crystal  symmetry  theory  formation enthalpy [eV/atom]
tetragonal RhAsO4  I41md  r2SCAN+rVV10  -1.18